First-principles data

At the SevenNet-0 (machine-learned potential) level, Ba<sub>2</sub>NiO<sub>4</sub> (#139) shows a B<sub>0</sub> of 62 GPa.
At the HSE06 level, YbZn<sub>2</sub>As<sub>2</sub> (#164) (remark: doubtful) shows a calculated E<sub>g</sub> of 0.65 eV.
At the PBEsol+DMFT level, Pd<sub>3</sub>C (#167) shows a maximum dynamically screened moment of a d shell in the paramagnetic state of 0.015 Bohr magnetons, a largest instantaneous d-shell magnetic moment of 0.827 Bohr magnetons and an effective mass enhancement of 1.049.
According to SevenNet-0 (machine-learned potential), URuB<sub>4</sub> (#65) has an enthalpy of formation of -0.58 eV atom⁻¹.
At the GGA-PBEsol level, a (10-11)-oriented Nb<sub>6</sub>Ru<sub>7</sub> surface (#166) (4.4 Å film) shows a density of states within about 0.2 eV of the Fermi energy of 1.070 states/eV per atom.
At the HSE06 level, a (10-10)-oriented VRu<sub>3</sub> surface (#194) (4.7 Å film) shows a calculated E<sub>g</sub> of 0.00 eV.
According to PET-OMat-S+D3(BJ) (machine-learned potential), HgZn<sub>4</sub>SeTe<sub>4</sub> (#160) has a G<sub>H</sub> of 19.44 GPa, an E<sub>Hill</sub> of 51.26 GPa, an elastic constant C<sub>11</sub> of 76.02 GPa, an elastic constant C<sub>12</sub> of 32.49 GPa, an elastic constant C<sub>13</sub> of 29.42 GPa and an elastic constant C<sub>33</sub> of 89.32 GPa.
At the HSE06 level, Ga substituting for As (8-fold site) in NbAs2 (C2/m) (1 in 24) shows a calculated energy gap between occupied and unoccupied states of 0.000 eV.
At the MACE-MPA-0 (machine-learned potential) level, a (100) slab of trinickel silicide (Ni<sub>3</sub>Si) (#139) (3.5 Å film) shows a specific surface energy of 2.21 J/m².
At the LDA level, the point defect Sb<sub>Ge</sub> (site 1 of 2) in Si<sub>3</sub>CGe<sub>2</sub> (#156) (1 in 8) (remark: doubtful: it includes the strain energy of another functional's geometry) shows a ΔE<sub>sub</sub> of 1.14 eV.
At the r²SCAN level, the point defect Rh<sub>Pt</sub><sup>0</sup> in Rh<sub>5</sub>Pt (#189) (36-atom cell, Rh-rich) shows a ΔE<sub>f</sub> of 0.26 eV.
At the EAM (force field) level, a (0001)-oriented TaW<sub>2</sub>Mo<sub>2</sub> surface (#166) (4.6 Å film) shows a specific surface energy of 2.71 J/m².
At the r²SCAN level, ScMoO<sub>4</sub>F (#12) shows an enthalpy of formation of -2.96 eV atom⁻¹.
According to rVV10, Bi substituting for Mo (site 4 of 4) in Mo2S3Te (Pmm2) (1 in 8) has a calculated energy gap between occupied and unoccupied states of 0.000 eV.
At the HSE06 level, a freestanding sheet of RhGaSe<sub>3</sub> shows a calculated largest energy gap near the Fermi level of 1.616 eV and a calculated energy gap between occupied and unoccupied states of 1.616 eV.
At the LDA level, the (101) surface of HfGeO4 (I41/a) (13.2 Å film) (remark: doubtful: it includes the strain energy of another functional's geometry) shows a specific surface energy of 1.98 J/m².